Computed values

| Compound | Space group | Method | Direct contribution to the absorption coefficient at 589 nm [per μm] | Ideal solar cell efficiency for a 0.5 μm thick absorber with direct absorption only [%] |
|---|---|---|---|---|
| TiTcIrSn | #216 | r2SCAN shifted to the HSE06 gap | 21 | 23.3 |
| Na8TiP4 | Fd-3m | r2SCAN shifted to the HSE06 gap | 0.00 | 18.4 |
| half-Heusler TiNiGe | - | r2SCAN shifted to the HSE06 gap | 58 | 9.1 |
| Rb2NaCuCl6 | #225 | r2SCAN+rVV10 shifted to the HSE06 gap | 33 | 25.5 |
| TiIrBi | #216 | r2SCAN shifted to the HSE06 gap | 8.0 | 31.4 |
| Ru2HfSi | Fm-3m | r2SCAN shifted to the HSE06 gap | 36 | 26.5 |
| AgInCr4S8 | F-43m | r2SCAN shifted to the HSE06 gap | 2.0 | 21.7 |
| Mg3ZnPo4 | #215 | r2SCAN+rVV10 shifted to the HSE06 gap | 4.8 | 30.4 |
| Rb2MoCl6 | R-3m | r2SCAN+U+rVV10 shifted to the HSE06 gap | 0.0075 | 16.2 |
| Ba2GaNpO6 | Fm-3m | r2SCAN shifted to the HSE06 gap | 0.00 | 4.1 |
| Sm3Au3Sb4 | #220 | r2SCAN+rVV10 shifted to the HSE06 gap | 80 | 22.7 |
| Y3Au3Bi4 | #220 | r2SCAN+rVV10 shifted to the HSE06 gap | 66 | 20.4 |
| LaRuF6 | #225 | r2SCAN shifted to the HSE06 gap | 0.00 | 0.0 |
| CsK2As | #225 | r2SCAN+rVV10 shifted to the HSE06 gap | 11 | 26.9 |
| TiV2O4 | Fd-3m | r2SCAN+U shifted to the HSE06 gap | 0.00 | 17.8 |
| Tl2CeUO6 | #225 | r2SCAN shifted to the HSE06 gap | 0.00 | 4.5 |
| Fr2TlCuF6 | #225 | r2SCAN shifted to the HSE06 gap | 6.3 | 21.7 |
| Ba2CmRuO6 | #225 | r2SCAN shifted to the HSE06 gap | 15 | 26.3 |
| KTaBr6 | #216 | r2SCAN+rVV10 shifted to the HSE06 gap | 0.00 | 6.5 |
| CrSbSe | #198 | r2SCAN shifted to the HSE06 gap | 37 | 19.7 |
| Ca6Pb2NH | Fm-3m | r2SCAN shifted to the HSE06 gap | 34 | 31.7 |
| cubic AgIn5S8 | - | r2SCAN shifted to the HSE06 gap | 0.82 | 16.4 |
| half-Heusler ScPdBi | - | r2SCAN shifted to the HSE06 gap with spin–orbit coupling | 43 | 3.2 |
| MgNbOsGa | #216 | r2SCAN shifted to the HSE06 gap | 85 | 14.8 |